TASK gives C on O's site with added H near the interface of amorphous SiO2 on amorphous InGaZnO4 (1.7 Å into the amorphous InGaZnO4 from interface 1) (remark: one site in one model; a metastable level in HSE06; the passivant doesn't stay bonded at the defect; includes a wider rearrangement of the stack; its depth differs with its charge; the same calculation in HSE06 missed its lab check) a transition level above valence band of amorphous InGaZnO4 (+1/0) of 1.46 eV.
DFT (r2SCAN) gives oxygen interstitial close to the amorphous Al2O3/amorphous InGaZnO4 interface (depth 1.5 Å in a-InGaZnO4 from interface 2, q = 0: 1 Al and 1 O neighbours, q = -2: 1 Al and 2 In neighbours) (remark: one site in one model; a metastable level in HSE06; the glass itself may hold the carrier; includes a wider rearrangement of the stack; not converged with the cell's size; the same calculation in HSE06 missed its lab check) a transition level above valence band of amorphous InGaZnO4 (-1/-2) of 0.48 eV.